| Crystal | Symmetry | System | Theory | Remark | Result |
|---|---|---|---|---|---|
| hydroxylated α-Al2O3(0001), with 15.3 bridging OH per nm² | - | reaction O-SiMe3* + [AlMe2(OiPr)]2 → O-Al2Me3(OiPr)2* + SiMe4 (inhibitor's displacement; following O-H* + SiMe3(NMe2) → O-SiMe3* + HNMe2; the grafted Si is bonded to one O of the surface), 1.37 nm² cell | r2SCAN+rVV10 | - | zero-point energy correction to the activation energy from the adsorbed state -0.04 eV; ZPE(TS) − ZPE(separated reactants) -0.04 eV; zero-point correction to E_ads before reaction 0.00 eV; change in the reaction energy on including ZPE, for separated reactants going to separated products 0.02 eV |
| monoclinic Ga₂O₃ | - | Ca–Zr defect pair (Ca_Ga–Zr_Ga), charge +1, spin 1/2, on the Ga site with 6 O at a mean 2.00 Å and the Ga site with 6 O at a mean 2.00 Å, about C1 symmetry, nucleus: O with 3 Ga at 1.84 to 1.97 Å, 2.77 Å from the atom with the most spin | r2SCAN on HSE06 geometries | - | ¹⁷O NQCC 3.37 MHz; N↑ − N↓ in the atom's Voronoi cell 0.105 electrons |
| SiH₂I₂ on clean Ti(0001) | - | coverage 0.84 per nm², reacted: split into SiH (on Ti), H (on Ti) and 2 × I (on Ti), 1 Si-H and 2 I-Si bonds opened | r2SCAN+rVV10 | the slab's magnetism is unchecked; the slab's magnetism is probably much exaggerated | nonlocal dispersion contribution to the adsorption energy -0.57 eV |
| H-passivated Si(100)-2×1 surface made up of H–Si–Si–H dimers | - | band of the C-N stretch of N bonded to C and Mo (mixed with the symmetric Mo-N stretch of N bonded to C and Mo; the highest in wavenumber of 3 such; one mode per cell) at the reacting site after the step Si-H* + Mo(NtBu)2(NMe2)2 → Si-Mo(NtBu)2(NMe2)* + HNMe2, 1.2 nm² supercell | r2SCAN+rVV10 | the product may have lower forms | wave number (harmonic) 1251 cm⁻¹; harmonic freq. (deuterated, H → D) 1246 cm⁻¹ |
| zinc-blende AsGa | - | Mg–N defect pair (Mg_Ga–N_As), charge -1, C3v symmetry, local vibrational mode: the 2nd highest of 3, mainly a stretch of Mg-N | HSE06 at r2SCAN's lattice | - | harmonic mode frequency ω (64-site supercell, Brillouin zone sampled at one point) 488 cm⁻¹ |
| amorphous MgSiO3 | - | reaction Si-O + HBr → Si-Br + H-O of one molecule with one Si-O bond, at one 1.73 Å bond picked as typical, with the attacked Si bonded to 4 O, and the leaving O to 2 Si and 1 Mg at angles of 120° and 132° to the bond, before the molecule comes | r2SCAN+rVV10 | a learned potential made the glass | net Bader charge of the silicon atom under attack 3.22 e; leaving O Bader charge -1.65 e |
| BAs | F-43m | Ca on B's site at the coherent twin boundary on (111), a rotation twin, charge -1 | PBEsol on rescaled r2SCAN geometries (VASP) | not checked against measurements; a lower structure may be missing; uncertain by about 0.005 eV from the potential step across the fault | dopant segregation energy at the site closest to the fault plane, taken from the side of the polar fault with the lower dopant energy, negative values meaning segregation is favored -0.108 eV; dopant segregation energy at the most favorable site near the fault, taken from the side of the polar fault with the lower dopant energy, negative values meaning segregation is favored -0.514 eV |
| one P atom on freestanding h-BN monolayer with a 6-atom vacancy cluster (one hexagon) | - | as landed | r2SCAN+rVV10 | - | vertical distance from the central plane of the sheet 0.01 Å; Bader charge on P 0.47 e; m_P within the PAW augmentation sphere 0.35 μ_B; distance d(P–N) from the guest P to the sheet's closest N 1.75 Å; distance d(P–B) from the guest P to the sheet's closest B 2.02 Å; maximum displacement magnitude u_max among sheet atoms 0.37 Å |
| the reaction SiH3Cl* → SiH2Cl* + H* on Co/Si-terminated CoSi(100) precovered with 2.6 acac per nm² | - | 1.56 nm² cell, acac: acetylacetonate | RPBE//rev-vdW-DF2 | not checked against measurements | ΔE_rxn (species adsorbed separately) -0.42 eV |
| amorphous HfOF2 | - | ligand transfer F* + AlCl(CH3)2 → Cl* + AlF(CH3)2, which hands Cl to a top Hf atom (originally bonded to 6 F), 1.39 nm² cell | ωB97M-V//r2SCAN+rVV10 | not checked against measurements; one site of one small amorphous model | adsorption energy of the reactant in the initial state, negative when bound -2.02 eV; energy of reaction between the separated reactants and the separated products 0.04 eV; ΔE_rxn (separated reactants → adsorbed products, before desorption) -2.15 eV; desorption energy of the volatile product 2.19 eV |
| amorphous SiO2 with 4.1 Si-CH3 per nm² | - | F atom (in C4F5; bonded to C; F-C 1.30 Å) of reacted hexafluorobutadiene (split into C5H3F5 (with CH3 from the slab, with no bond to the surface) and F (on Si)), coverage 0.69 per nm² | HSE06 ΔSCF on r2SCAN+rVV10 geometries | not checked against measurements; one small patch, and a learned potential made the glass; other products may be lower | F 1s core-level shift vs. gas-phase C₄F₆ (F bonded to C, F–C bond length 1.35 Å) -0.11 eV |
| near-interface Ge vacancy in pseudomorphic Ge on Si(001) | - | 3.6 Å past interface 1 into germanium, position bonded to 4 Ge, electron chemical potential at the Ge VBM, atomic chemical potential from Ge | r2SCAN | one site in one model; not checked against measurements | formation energy of the defect with charge q = 0 1.70 eV; formation energy of the defect with charge q = -1 1.57 eV; formation energy of the defect with charge q = -2 1.64 eV |